Computed values

Formula & Space group & Case & Functional & Remark & Result & expt. \\
\hline
tetragonal ScGeTaO$_{6}$ & P4$_{2}$nm, #102 & - & OFR2 & - & calculated E$_{g}$ (direct) 2.420 eV & - \\
orthorhombic V$_{3}$CP & Cmcm, #63 & - & SevenNet-l3i5 (machine-learned potential) & - & enthalpy of formation -0.74 eV/atom & - \\
hexagonal HfZr$_{5}$N$_{6}$ & P$\bar{6}$2m, #189 & - & r²SCAN & - & bulk modulus B 220 GPa & - \\
tetragonal VFe$_{2}$Ni$_{3}$ & P4/mmm, #123 & +1.6% biaxial strain parallel to (001) & PBEsol & - & a-axis length 2.512 angstrom; c lattice constant 10.59 angstrom; density 8.415 g cm⁻³; average nearest-neighbor distance 2.490 angstrom; shortest center-to-vertex distance in the Ni coordination polyhedron 2.482 angstrom; longest center-to-vertex distance in the Ni coordination polyhedron 2.541 angstrom & - \\
Mo3Ge & Pm-3m & - & PBEsol & - & density 9.993 g cm⁻³; average nearest-neighbor distance 2.767 angstrom; a-axis length 3.913 angstrom; avg. NN distance at the Mo site (12 neighbors) 2.767 angstrom & Mo3Ge (cubic, Pm-3n): density = 9.7 g/cm³ \\
trigonal Hf$_{2}$Nb$_{2}$CN & P3m1, #156 & - & HSE06 & - & DOS within ~0.2 eV of E$_{F}$ 0.448 states/eV per atom & - \\
orthorhombic PbRuO$_{3}$ & Pnma, #62 & - & PBEsol+DMFT & - & calculated bandgap energy 0.00 eV & - \\
Au3Al & I4/mmm & - & r²SCAN & doubtful: two programs disagree under PBEsol & optical reflectivity at a wavelength of 589 nm 67.94 %; extinction coefficient at 589 nm 3.917; refractive index at 193 nm 1.628 & - \\
Sc2Se3 & Pnma & - & r²SCAN & - & threshold energy for strong absorption (10 per micrometer) 1.730 eV; optical reflectivity at a wavelength of 589 nm 35.63 %; refractive index at 589 nm 3.847; extinction coefficient at 589 nm 0.642; refractive index at 193 nm 1.379; extinction coefficient at 193 nm 1.693 & - \\
C8H6Te2 & P21/c & at 0.5 GPa & r²SCAN & - & calculated E$_{g}$ (direct) 2.149 eV & - \\
RuNiCu5Al & Pmm2 & at 2 GPa & r²SCAN & - & a-axis length 4.151 angstrom; b-axis length 5.141 angstrom; c lattice constant 4.430 angstrom; density 8.862 g cm⁻³; average nearest-neighbor distance 2.496 angstrom; shortest center-to-vertex distance in the Al coordination polyhedron 2.530 angstrom & - \\
SnTiF6 & Fm-3m & - & optB86b-vdW & - & enthalpy of formation -3.06 eV/atom & - \\